First-principles data

At the DSH level, the neutral F interstitial in Mg<sub>5</sub>VO<sub>6</sub> [C2/m, #12] (36-atom cell) shows a calculated occupied-unoccupied gap of 2.972 eV, a total magnetic moment per cell of 8 Bohr magnetons and a highest spin moment of any atom of 2.440 Bohr magnetons.
According to GGA-PBEsol, NaBeZn<sub>3</sub>P<sub>3</sub> [Cm, #8] has a crystallographic density D<sub>x</sub> of 3.866 g/cm3, an average nearest-neighbor distance ⟨d<sub>NN</sub>⟩ of 2.366 angstrom, an average distance from Be to its 3 nearest neighbors of 2.340 angstrom and an average distance from Zn to its 3 nearest neighbors of 2.357 angstrom.
At the r²SCAN+SOC level, the (100) In<sub>2</sub>TeMoO<sub>8</sub> surface [Cmmm, #65] (10.1 Å film) shows a WF of 6.8 eV.
At the SevenNet-l3i5 (machine-learned potential) level, Cd substituting for Ga (next to 2 As, 1 P and 1 Sb) in Ga6PAs3Sb2 [C2] (1 in 24) shows a substitution energy of 0.3 eV.
According to r²SCAN, the (110) NiMoO<sub>4</sub> surface [Cmcm, #63] (4.7 Å film) has an electron affinity of 5.8 eV.
According to r²SCAN+SOC, the (10-11) IrPd<sub>2</sub>Sn<sub>4</sub> surface [R-3m, #166] (10.8 Å film) has a calculated E<sub>gap</sub> of 0.0 eV.
According to GGA-PBEsol, K<sub>2</sub>TaNbO<sub>6</sub> [Imm2, #44] has a volume per atom of 13 Å3/atom.
At the PBE0 level, a neutral missing H atom (site 2 of 2) in BaH<sub>4</sub>O<sub>2</sub>Br<sub>2</sub> [C2/c, #15] (36-atom cell) (remark: doubtful) shows a calculated maximum bandgap in the neighbourhood of the Fermi energy of 3.329 eV.
According to HSE, the (101) Nb<sub>2</sub>VSi<sub>2</sub> surface [P4/mbm, #127] (12.4 Å film) has a near-Fermi-level density of states (DOS, window half-width ≈ 0.2 eV) of 0.462 states/eV per atom.
According to BEEF-vdW, the (001) Pt<sub>2</sub>Pd<sub>5</sub> surface [C2/m, #12] (6.1 Å film) (remark: doubtful: it includes the strain energy of another functional's geometry) has a surface formation energy of 1.5 J m-2.
At the DFT-LDA level, the (110) Ti<sub>3</sub>MoRh<sub>2</sub> surface [P4/mmm, #123] (4.4 Å film) shows a WF of 4.2 eV.
At the GGA-PBEsol level, the (110) surface of Zr4FeCu3 [P4/mmm] (9.0 Å film) shows a magnetic moment of 0.0 Bohr magnetons per atom.
At the r²SCAN+SOC level, the (110) ScPt<sub>2</sub>In surface [Fm-3m, #225] (6.9 Å film) (remark: doubtful: it includes the strain energy of another functional's geometry) shows a surface formation energy of 1.2 J m-2.
At the r²SCAN level, the neutral N interstitial in ZrFe<sub>10</sub>Si<sub>2</sub> [C2/m, #12] (26-atom cell, from the pure elements) shows a defect formation energy of 0.5 eV.
According to DFT-LDA, the (110) surface of Y3Co2Zn [P4/mmm] (9.4 Å film) has a near-Fermi-level density of states (DOS, window half-width ≈ 0.2 eV) of 0.896 states/eV per atom and a highest spin moment of any atom of 0.001 Bohr magnetons.
According to GGA-PBEsol, the (100) Pd<sub>2</sub>Si surface [P4/nmm, #129] (9.3 Å film) has a WF of 4.7 eV. As measured, Pd2Si (P-62m) has a work function of 5.1 eV (approximate mid-value of reported values).
At the r²SCAN level, the (11-20) CaPtP surface [P-6m2, #187] (4.0 Å film) shows a near-Fermi-level density of states (DOS, window half-width ≈ 0.2 eV) of 0.729 states/eV per atom.
At the HISS level, the (10-10) Nb<sub>2</sub>FeGa<sub>3</sub> surface [P6<sub>3</sub>/mmc, #194] (4.4 Å film) shows a magnetic moment of 0.3 Bohr magnetons per atom.
At the r²SCAN level, a neutral missing Sn atom (site 1 of 4) in ZrMn<sub>6</sub>GaSn<sub>5</sub> [P-6m2, #187] (39-atom cell) shows an average outward movement of the atoms coordinating the defect site of -0.025 angstrom and a maximum atomic displacement in the host lattice of 0.051 angstrom.
According to DFT-LDA, the (101) Y<sub>4</sub>ScAg<sub>5</sub> surface [P4/mmm, #123] (10.3 Å film) has a near-Fermi-level density of states (DOS, window half-width ≈ 0.2 eV) of 0.953 states/eV per atom.
At the PET-OMat-S (machine-learned potential) level, IrCoNi<sub>2</sub>Al<sub>4</sub> [I4mm, #107] shows a volume per atom of 12 Å3/atom.
According to MS-B86bl, the (010) surface of Pu [Fddd] (4.1 Å film) has a near-Fermi-level density of states (DOS, window half-width ≈ 0.2 eV) of 3.722 states/eV per atom.
At the LDA+U level, Cs<sub>2</sub>RbCrF<sub>6</sub> [Fm-3m, #225] shows a highest spin moment of any atom of 2.857 Bohr magnetons.
According to PET-OMat-S (machine-learned potential), the neutral Sc self-interstitial in Sc<sub>6</sub>InS<sub>4</sub> [P2<sub>1</sub>/m, #11] (44-atom cell, from the pure elements) has a defect formation energy of 3.3 eV.